amorphous SiO2 with 4.1 OH per 100 Å² of surface, reaction O-H* + Mo(cht)(CO)3 → O-Mo(CO)3(cht·H)* (Mo(cht)(CO)3 = tricarbonyl(cycloheptatriene)molybdenum) at a full inhibitor layer of butylphosphonic acid (bound by BuPO3H2 + OH* → PC4H10O3* + H2O; 3.4 per nm²), less one molecule per cell,, 1.45 nm² surface unit cell, gas-phase pressure of 10 Pa
functional: transition-state theory on r²SCAN+rVV10
remark: not checked against measurements; one patch of a glass that a learned potential made; the slab has a lower form; with estimated vibrations
log₁₀ of the Arrhenius prefactor for the surface reaction starting from the adsorbed state, in s⁻¹, at 250 °C: 12.6
log10 of the first-order rate constant for reaction of the adsorbed species, in s⁻¹, at 250 °C: 1.9

clean (110) facet of W, reaction HfCp(NMe2)3 → C11H22HfN3* + H* (by C-H scission; HfCp(NMe2)3 = (cyclopentadienyl)tris(dimethylamido)hafnium) at a full inhibitor layer of hexanethiol (bound by HexSH → C6H13S* + ½ H2; 6.1 per nm²), 1.48 nm² surface unit cell, gas-phase pressure of 10 Pa
functional: transition-state theory on r²SCAN+rVV10
remark: not checked against measurements; from a constrained structure, not a true saddle; other bonds change too; the inhibitors move aside, over an unknown barrier; with estimated vibrations
log₁₀ of the Arrhenius prefactor for the surface reaction starting from the adsorbed state, in s⁻¹, at 250 °C: 8.2
log10 of the first-order rate constant for reaction of the adsorbed species, in s⁻¹, at 250 °C: -99.3

clean (10-10) facet of Ru, reaction aniline → NHPh* + H* (by N-H scission), 0.92 nm² surface unit cell, gas-phase pressure of 10 Pa
functional: transition-state theory on r²SCAN+rVV10
remark: this method missed its lab check on sticking probabilities; r2SCAN+rVV10's magnetism here may be an artefact; with estimated vibrations
log₁₀ of the Arrhenius prefactor for the surface reaction starting from the adsorbed state, in s⁻¹, at 250 °C: 13.1
log10 of the first-order rate constant for reaction of the adsorbed species, in s⁻¹, at 250 °C: 5.3

amorphous HfO2 with 6.7 OH per 100 Å² of surface, reaction BuPO3H2 → O2P(OH)Bu* + H* (by O-H scission; BuPO3H2 = butylphosphonic acid), 1.19 nm² surface unit cell, gas-phase pressure of 10 Pa
functional: transition-state theory on r²SCAN+rVV10
remark: this method missed its lab check on sticking probabilities; a lower path may exist; one patch of a glass that a learned potential made; with estimated vibrations
log₁₀ of the Arrhenius prefactor for the surface reaction starting from the adsorbed state, in s⁻¹, at 250 °C: 12.7
log10 of the first-order rate constant for reaction of the adsorbed species, in s⁻¹, at 250 °C: 12.9

amorphous Si3N4, surface groups: 4.3 NH2/nm² + 4.3 NH/nm², reaction [C5H7O2]* + MoCl5 → Cl* + [C5H7O2]MoCl4 at a full inhibitor layer of acetylacetone (enol) (bound by Hacac + NH2* → C5H7O2* + NH3; 3.4 per nm²), less one molecule per cell,, 1.16 nm² surface unit cell, gas-phase pressure of 10 Pa
functional: transition-state theory on r²SCAN+rVV10
remark: not checked against measurements; its edge-sharing tetrahedra may be unusually reactive; one patch of a glass that a learned potential made; the slab has a lower form; with estimated vibrations
log₁₀ of the Arrhenius prefactor for the surface reaction starting from the adsorbed state, in s⁻¹, at 400 °C: 13.2
log10 of the first-order rate constant for reaction of the adsorbed species, in s⁻¹, at 400 °C: -11.9

amorphous Al2O3 with 7.2 OH per 100 Å² of surface, reaction O-[C3H9Si]* + MoF6 → O-MoF5* + [C3H9Si]F at a full inhibitor layer of (dimethylamino)trimethylsilane (bound by SiMe3(NMe2) + H* → SiC3H9* + C2H7N; 2.7 per nm²), less one molecule per cell,, 1.11 nm² surface unit cell, gas-phase pressure of 10 Pa
functional: transition-state theory on r²SCAN+rVV10
remark: not checked against measurements; an unconfirmed saddle; one patch of a glass that a learned potential made; the slab has a lower form; with estimated vibrations
log₁₀ of the Arrhenius prefactor for the surface reaction starting from the adsorbed state, in s⁻¹, at 400 °C: 13.2
log10 of the first-order rate constant for reaction of the adsorbed species, in s⁻¹, at 400 °C: 4.8